First-principles data

[PBEsol ΔSCF on r2SCAN+rVV10 geometries] bare monoclinic HfO2(-111), C atom (in CH3Cl2Si; bonded to 3 H and Si) of reacted SiMeCl3 (split into CH3Cl2Si (on Hf and O) and Cl (on Hf)), coverage 0.76 per nm² (remark: its lab check passed, but had no case like this; other products may be lower): C 1s BE (vs. E_vac of the adsorbate-free surface, one-point calibration to experiment) = 290.17 eV
[r2SCAN ΔSCF on r2SCAN+rVV10 geometries] hydroxylated α-Al2O3 (0001) facet with bridge-bonded OH at a surface concentration of 15.3/nm², C atom (bonded to 2 H and 2 C; one of 2 alike) of intact adsorbed Mg(EtCp)2, adsorbate coverage of 0.73 per nm² (remark: its lab check passed, but had no case like this; partly dissociated, with a bond stretched by over 18%): C 1s BE (vs. E_vac of the adsorbate-free surface, one-point calibration to experiment) = 288.15 eV
[HSE06 ΔSCF on r2SCAN+rVV10 geometries] α-cristobalite SiO2(101) with 4.9 single silanols per nm², C atom (in C5H5MgO3; bonded to H and 2 C; C-C 1.34 to 1.49 Å) of the adsorbed product of the step O-Mg(C5H5)* + O3 → O-Mg(C5H5O3)* (earlier: MgCp2 binds at O-H and loses Cp as CpH), coverage 0.61 per nm² (remark: its lab check passed, but had no case like this; the product may have lower forms): C 1s BE (vs. E_vac of the adsorbate-free surface, one-point calibration to experiment) = 288.65 eV